We ran r2SCAN on Sc6AgAl3 (P21/m) and found that its Sc-3d N(E$_F$) per eV per Sc atom is 0.81, its Ag-4d N(E$_F$) per eV per Ag atom is 0.079 and its Al-3p N(E$_F$) per eV per Al atom is 0.24.